First-principles data

sodium ferrite (C2/c, monoclinic) / r2SCAN+U / density: 3.28 g/cm³ / energy above competing phases: 56 meV/atom [measured: NaFeO2 (phase not stated): density 4.05 g/cm³]
double perovskite Sr2MgReO6 / r²SCAN / density: 6.53 g/cm³ / energy above competing phases: -31 meV/atom / cohesive energy: 5.71 eV/atom / states at Fermi level: 0.36 per eV per atom
HfCo2Zn (Fm-3m, cubic) / r²SCAN / density: 11.07 g/cm³ / energy above competing phases: -8 meV/atom / cohesive energy: 4.57 eV/atom / states at Fermi level: 0.43 per eV per atom
Gd3CrO6 (R-3, rhombohedral) / r2SCAN+U / density: 7.35 g/cm³ / energy above competing phases: 43 meV/atom
sodium yttrium oxide (C2/c, monoclinic) / r²SCAN / density: 4.40 g/cm³ / energy above competing phases: -124 meV/atom / cohesive energy: 5.77 eV/atom
dilithium cyanamide (Fdd2, orthorhombic) / r2SCAN+rVV10 / density: 1.78 g/cm³ / energy above competing phases: 44 meV/atom / cohesive energy: 4.84 eV/atom [measured: Li2CN2 (tetragonal, I4/mmm): density 1.51 g/cm³]
LiNiH3 (Pm-3m) / r²SCAN / density: 3.43 g/cm³ / cohesive energy: 2.93 eV/atom / states at Fermi level: 0.14 per eV per atom
molybdic anhydride (P4bm, tetragonal), nonmagnetic calculation / r2SCAN+U / density: 4.38 g/cm³ [measured: MoO3 (Pnma): density 4.7 g/cm³ (298 K)]
Mn4FePt5 (Pmmm, orthorhombic) / r²SCAN / density: 14.24 g/cm³ / energy above competing phases: 21 meV/atom / cohesive energy: 5.25 eV/atom / states at Fermi level: 0.26 per eV per atom
CoBeB (P-62m, hexagonal), nonmagnetic calculation / r²SCAN / density: 5.88 g/cm³ / cohesive energy: 5.12 eV/atom / states at Fermi level: 0.636 per eV per atom
Ti2Co2GeSb (I-42d, tetragonal) / GGA-PBE / density: 6.99 g/cm³ / energy above competing phases: 81 meV/atom / cohesive energy: 5.06 eV/atom / states at Fermi level: 1.48 per eV per atom
ThCo2B2 (I4/mmm, tetragonal) / r²SCAN / density: 9.80 g/cm³ / energy above competing phases: -70 meV/atom / cohesive energy: 6.03 eV/atom / states at Fermi level: 0.33 per eV per atom
FeO(OH) (P212121) / r2SCAN+U / density: 4.46 g/cm³ / energy above competing phases: 16 meV/atom [measured: FeO(OH) (α, goethite, Pnma): density 4.26 g/cm³]
Na4PdSe3 (Immm, orthorhombic) / optB86b-vdW / density: 3.96 g/cm³ / energy above competing phases: 69 meV/atom
MgCuAs (Cmcm, orthorhombic) / r²SCAN / density: 5.10 g/cm³ / energy above competing phases: 80 meV/atom / cohesive energy: 3.19 eV/atom / states at Fermi level: 0.30 per eV per atom
CaLuRu2B4 (Pmc2_1, orthorhombic) / r²SCAN / density: 7.90 g/cm³ / cohesive energy: 5.99 eV/atom / states at Fermi level: 0.62 per eV per atom
Ni2B6O11 (C2, monoclinic) / r2SCAN+U / density: 4.06 g/cm³ / energy above competing phases: 34 meV/atom
CuTiS2 (P3m1, trigonal) / r²SCAN / density: 4.33 g/cm³ / cohesive energy: 4.69 eV/atom / states at Fermi level: 0.18 per eV per atom
rubidium copper trichloride (Pbcn, orthorhombic) / r2SCAN+rVV10 / density: 3.44 g/cm³ / energy above competing phases: 16 meV/atom / cohesive energy: 3.22 eV/atom
potassium calcium trichloride (R-3, rhombohedral) / r2SCAN+rVV10 / density: 2.04 g/cm³ / energy above competing phases: 32 meV/atom / cohesive energy: 4.02 eV/atom [measured: KCaCl3 (chlorocalcite, Pnma): density 2.155 g/cm³ (calculated from unit cell, X-ray)]
TaSI3 (P2/c) / r2SCAN+rVV10 / density: 5.80 g/cm³ / energy above competing phases: 74 meV/atom / cohesive energy: 3.76 eV/atom
TlAlF4 (P2/c) / r²SCAN / density: 5.17 g/cm³ / energy above competing phases: 69 meV/atom / cohesive energy: 4.73 eV/atom [measured: TlAlF4 (tetragonal, P4/mmm): density 6.09 g/cm³]
LiMgNiSn (F-43m) / r²SCAN / density: 5.65 g/cm³ / cohesive energy: 3.14 eV/atom / states at Fermi level: 0.315 per eV per atom
SrRhF7 (P-1) / r²SCAN / density: 3.92 g/cm³ / energy above competing phases: 13 meV/atom / cohesive energy: 3.96 eV/atom